Simulation summary

formula, symmetry, system, theory, remark, result
Ba2N, R-3m, -, PBEsol, -, N(E) within ~0.2 eV of E_F 0.668 states/eV per atom; average v_F 2.781 10⁵ m/s; direction-averaged ω_p 2.241 eV; unscreened plasma energy in the basal plane 2.634 eV; Drude plasma energy ħω_p along the c axis 1.093 eV; direction-averaged ρλ 28.85 10⁻¹⁶ Ω m²
RuNi, R-3m, -, r2SCAN, -, N(E) within ~0.2 eV of E_F 1.179 states/eV per atom; average v_F 4.071 10⁵ m/s; direction-averaged ω_p 7.659 eV; unscreened plasma energy in the basal plane 8.013 eV; Drude plasma energy ħω_p along the c axis 6.895 eV; direction-averaged ρλ 4.764 10⁻¹⁶ Ω m²
LiGa3, Pm-3m, -, SCAN, -, N(E) within ~0.2 eV of E_F 0.303 states/eV per atom; average v_F 13.87 10⁵ m/s
CdSe, Fm-3m, -, PBEsol, doubtful, N(E) within ~0.2 eV of E_F 0.202 states/eV per atom
TiVC2, P4/mmm, -, LDA, -, N(E) within ~0.2 eV of E_F 0.402 states/eV per atom; average v_F 4.490 10⁵ m/s
LaSe, Fm-3m, on the lattice of LaTe, PBE+D3(BJ), -, N(E) within ~0.2 eV of E_F 0.790 states/eV per atom; average v_F 5.386 10⁵ m/s
Ag, Fm-3m, -, optB86b-vdW, doubtful, N(E) within ~0.2 eV of E_F 0.267 states/eV per atom
TiWN, P3m1, -, r2SCAN, -, N(E) within ~0.2 eV of E_F 0.417 states/eV per atom; average v_F 5.411 10⁵ m/s; isotropic shear modulus μ (Hill approximation) 139.9 GPa; Hill-averaged Young's modulus 359.0 GPa; single-crystal elastic constant C11 487.3 GPa; single-crystal elastic constant C12 130.6 GPa
TaZn2, Fd-3m, -, PBEsol, -, N(E) within ~0.2 eV of E_F 0.404 states/eV per atom; direction-averaged ω_p 3.939 eV; direction-averaged ρλ 15.49 10⁻¹⁶ Ω m²
L12 Pt3Sn, Pm-3m, at 6 GPa, optB88-vdW, -, N(E) within ~0.2 eV of E_F 0.320 states/eV per atom; average v_F 3.005 10⁵ m/s
fluorite-type ScH2, Fm-3m, -, PBE, -, N(E) within ~0.2 eV of E_F 0.236 states/eV per atom; average v_F 5.623 10⁵ m/s; isotropic shear modulus μ (Hill approximation) 68.98 GPa; Hill-averaged Young's modulus 169.2 GPa; single-crystal elastic constant C11 175.3 GPa; single-crystal elastic constant C12 67.03 GPa
Heusler ZrCu2Al, Fm-3m, -, WC, -, N(E) within ~0.2 eV of E_F 0.318 states/eV per atom; average v_F 7.075 10⁵ m/s
D03 LaMg3, -, -, SCAN, -, N(E) within ~0.2 eV of E_F 0.468 states/eV per atom
Ti2AlC MAX phase, -, at 15 GPa, PBEsol, -, N(E) within ~0.2 eV of E_F 0.337 states/eV per atom
MoGe, P-6m2, -, PBEsol, -, N(E) within ~0.2 eV of E_F 0.376 states/eV per atom; average v_F 4.213 10⁵ m/s; isotropic shear modulus μ (Hill approximation) 97.76 GPa; Hill-averaged Young's modulus 251.5 GPa; single-crystal elastic constant C11 259.7 GPa; single-crystal elastic constant C12 117.3 GPa
hcp Lu, -, +2% uniaxial strain along [0001], r2SCAN, -, N(E) within ~0.2 eV of E_F 1.729 states/eV per atom; average v_F 2.910 10⁵ m/s; direction-averaged ω_p 4.000 eV; unscreened plasma energy in the basal plane 3.263 eV; Drude plasma energy ħω_p along the c axis 5.168 eV; direction-averaged ρλ 10.06 10⁻¹⁶ Ω m²
C15 Laves phase BaPd2, Fd-3m, -, PBEsol, -, N(E) within ~0.2 eV of E_F 0.257 states/eV per atom; isotropic shear modulus μ (Hill approximation) 31.79 GPa; Hill-averaged Young's modulus 85.35 GPa; single-crystal elastic constant C11 119.2 GPa; single-crystal elastic constant C12 75.81 GPa; single-crystal elastic constant C44 41.09 GPa
α-Sn, Fd-3m, "+2.4% biaxial strain in the (111) plane, other dimensions held", WC+SOC, -, N(E) within ~0.2 eV of E_F 0.104 states/eV per atom
NiAs-type NiBi, -, -, PBEsol, -, N(E) within ~0.2 eV of E_F 0.631 states/eV per atom; average v_F 6.079 10⁵ m/s; isotropic shear modulus μ (Hill approximation) 44.03 GPa; Hill-averaged Young's modulus 116.0 GPa; single-crystal elastic constant C11 154.2 GPa; single-crystal elastic constant C12 76.36 GPa
NbSiAs, P4/nmm, +1% biaxial strain in the (001) plane, PBEsol, -, N(E) within ~0.2 eV of E_F 0.240 states/eV per atom; direction-averaged ω_p 2.063 eV; unscreened plasma energy in the basal plane 2.067 eV; Drude plasma energy ħω_p along the c axis 2.053 eV; direction-averaged ρλ 48.98 10⁻¹⁶ Ω m²; ρ_0λ within the basal plane 48.26 10⁻¹⁶ Ω m²
AuCd, P63/mmc, on the lattice of AuSn, RPBE, -, N(E) within ~0.2 eV of E_F 0.276 states/eV per atom; average v_F 10.77 10⁵ m/s
Mg3N, P6322, -, PBEsol, -, N(E) within ~0.2 eV of E_F 0.414 states/eV per atom
Hf2Au, I4/mmm, +2.4% biaxial strain in the (001) plane, LDA, -, N(E) within ~0.2 eV of E_F 0.425 states/eV per atom; average v_F 4.273 10⁵ m/s
HfTi2N3, I4/mmm, -, PBE, -, N(E) within ~0.2 eV of E_F 0.355 states/eV per atom